Compound	Space group	Functional	Remark	Energy of mixing from Ba2Ag2S2Se and Sr2Ag2S2Se in the C2/m structure [meV/atom]
monoclinic BaSrAg2S2Se	Cm	r²SCAN+D3(BJ)	doubtful: it includes the strain energy of another functional's geometry	5.934